Formula; Symmetry; Method; Energy above the hull (EAH) [meV per atom]; Energy of cohesion [eV atom⁻¹]; ρ [g/cm3]; ΔHf (incl. SOC) [eV atom⁻¹]
PZT 50/50; P4mm; r2SCAN meta-GGA; 21; 5.93; 7.82; -2.559